Computed values

1. cobalt palladium silicide Co2PdSi2 [P4/mbm, No. 127], silicon-site germanium, 1 of 12 replaced: PBEsol substitution energy E_sub 0.90 eV
2. Ni-Ga compound NiGa5 [I4/mcm, No. 140], nickel-site manganese, 1 of 4 replaced: r2SCAN (remark: doubtful) substitution energy E_sub 1.20 eV
3. Zn-Al compound Zn3Al [P4/mmm, No. 123], zinc-site nickel (next to 4 Al and 8 Zn), 1 of 24 replaced: r2SCAN (remark: doubtful) substitution energy E_sub -0.93 eV
4. ordered GeSb2Se0.5Te3.5 [Pm, No. 6], tellurium-site bromine (site 2 of 7), 1 of 14 replaced: SCAN (remark: doubtful: it includes the strain energy of another functional's geometry) substitution energy E_sub -0.09 eV
5. palladium cadmium phosphide Pd5CdP [P4/mmm, No. 123], phosphorus-site selenium, 1 of 4 replaced: LDA (remark: doubtful: it includes the strain energy of another functional's geometry) substitution energy E_sub 1.35 eV
6. Mg3YRhNi7 [Cm], Cd substituting for Mg (next to 1 Mg, 9 Ni, 3 Rh and 3 Y), 1 in 9: SCAN+rVV10 (remark: doubtful: it includes the strain energy of another functional's geometry) substitution energy E_sub 0.63 eV
7. tin germanide SnGe6 [P-1, No. 2], tin-site aluminum, 1 of 4 replaced: HSE06 (remark: doubtful: it includes the strain energy of another functional's geometry) substitution energy E_sub 0.05 eV
8. Ca-Mg-In compound Ca4MgIn3 [R-3m, No. 166], indium-site tin (14-fold site), 1 of 12 replaced: rMS-RPBEl (remark: doubtful: it includes the strain energy of another functional's geometry) substitution energy E_sub -0.37 eV